Simulation summary

B4 Co1 Fe1 W4 (C2/m, #12) by PBE => density of states within about 0.4 eV of the Fermi level 0.528 states/eV per atom, energy of mixing from W2FeB2 and W2CoB2 in the Immm structure 0.808 meV/atom
Rh3IrO8 (C2/m), In substituting for Rh (site 1 of 2), 1 in 6 by r2SCAN => density of states within about 0.4 eV of the Fermi level 0.532 states/eV per atom
As2 Ni1 Zr2 (P6₃/mmc, #194), Zr-site Sc, 25% Sc by PBE => density of states within about 0.4 eV of the Fermi level 0.307 states/eV per atom
Au2 Cu1 Sn3 (P3̄m1, #164), Au-site Ag (next to 2 Cu and 6 Sn), 8.33% Ag by optB88-vdW => density of states within about 0.4 eV of the Fermi level 0.326 states/eV per atom
dimolybdenum nitride (P6₃/mmc, #194) by PBE => density of states within about 0.4 eV of the Fermi level 0.715 states/eV per atom
H3 Na1 Zn1 (Pm3̄m, #221) by PBEsol => density of states within about 0.4 eV of the Fermi level 0.068 states/eV per atom
TiAl2 (I41/amd) by PBE => density of states within about 0.4 eV of the Fermi level 0.464 states/eV per atom
Ti2AlGaO6 (R3) by PBE+U => density of states within about 0.4 eV of the Fermi level 0.490 states/eV per atom, spin polarisation near the Fermi level 99.99 %, largest spin moment on one atom 0.936 μB